Computed values

| Compound | System | Functional | Remark | Highest harmonic wavenumber of the defect's atoms, with the host held [cm-1] | Bader charge of that F [e] |
|---|---|---|---|---|---|
| F on O's site in amorphous In-Zn oxide (In:Zn = 1:3) | charge +1, as a fluoride ion, with F bonded to Zn at 2.01 Å, In at 2.13 Å, Zn at 2.17 Å | DFT-r2SCAN | a learned potential made the glass | 420 | -0.79 |